First-principles data

Formula, Space group, System, Method, Remark, Result
MoRu₂Ni, P4/mmm, "neutral point defect Mo_Ni, 32-atom host supercell", DFT (r2SCAN), -, "near-Fermi-level density of states (DOS, window half-width ≈ 0.4 eV) 0.767 states/eV per atom"
Ca₃Mg₂Ag, P4/mmm, -, PET-OMat-S (machine-learned potential), -, min. optical phonon freq. at Γ (imag. as negative) 61.68 cm-1
CdCo₂F₆, P-31m, -, HSE12s, -, calculated largest energy gap near the Fermi level 4.822 eV; calculated energy gap between occupied and unoccupied states 4.822 eV; max. atomic spin moment m_s 2.809 μ_B
Y₆MoO₁₂, R-3, "point defect P_O (next to 4 Y), 1 of 36 replaced", DFT (r2SCAN), doubtful: a label or description may not fit the structure that was computed, avg. dopant–NN distance (4 neighbors) 2.377 Å
ZnInAlTe4, I-4, "Ge substituting for Al, 1 in 5", hybrid DFT (HSE06), -, cell length a 6.203 Å; length of lattice vector c 12.04 Å; avg. dopant–NN distance (4 neighbors) 2.752 Å; change in average atomic volume 0.425 %
Cu₇Au, P-6m2, -, PET-MAD-S 1.6 (machine-learned potential), -, mean atomic volume 12.3 Å3/atom
Ti3Ni2Au3, P-62m, "Sc substituting for Ti, 1 in 9", hybrid DFT (HSE06), doubtful: it includes the strain energy of another functional's geometry, substitution energy E_sub -0.68 eV
NiC₄N₂H₈O₄, C2/m, "ultrathin sheet, 2L", HSEsol, -, E_vac − E_VBM 6.47 eV
NiAuIn₂(11-20) slab, P-3m1, d_slab = 6.2 Å, AM05, doubtful: it includes the strain energy of another functional's geometry, surface energy per unit area 1.06 J/m^2
Ni₂In₃, P-3m1, "point defect Ti_Ni, 1 of 12 replaced", r2SCAN+rVV10, -, "near-Fermi-level density of states (DOS, window half-width ≈ 0.4 eV) 0.395 states/eV per atom"
Sn2NiF6, P-3, "(10-10) surface, 20.3 Å film", hybrid DFT (HSE06), -, surface energy per unit area -0.09 J/m^2
LaTa₃O₉, Pnma, "neutral point defect V_O (site 4 of 6), 52-site supercell, all Δμ = 0 relative to the elemental phases", optB88-vdW, doubtful: it includes the strain energy of another functional's geometry, defect formation enthalpy ΔH_f 5.81 eV